Calculated properties

HSE06 (partly with r2SCAN force constants) + T-matrix and Boltzmann transport gives Si incorporated on the Ga sublattice in GaInZnO4 (R3m) (ordered host, 1×10²⁰ defects per cm³ in charge state +1, excluding free-carrier scattering) (remark: the same calculation in r2SCAN missed its lab check on dopants that give free carriers; the defect's scattering is probably a little low; the real, disordered material conducts heat much less well) an average inverse relaxation time for phonon-defect scattering at 1.5 THz of 0.38 ns⁻¹.